| compound | symmetry | case | functional | remark | ⁹⁵Mo quadrupolar coupling constant C_Q [MHz] |
|---|---|---|---|---|---|
| Si | - | substitutional molybdenum (Mo_Si), charge 0, spin 1, about Td symmetry, nucleus: Mo with 4 Si at 2.44 to 2.45 Å, part of the defect and with the most spin | PBEsol on HSE06 geometries | not checked against measurements | 0.00 |
| monoclinic HfO2 | P21/c | molybdenum dopant on a hafnium site (Mo_Hf), charge 0, spin 1, about C1 symmetry, nucleus: Mo with 7 O at 2.01 to 2.19 Å, part of the defect and with the most spin | DD-PBE0 on HSE06 geometries | not checked against measurements; the sign means little, as η is near 1 | -4.09 |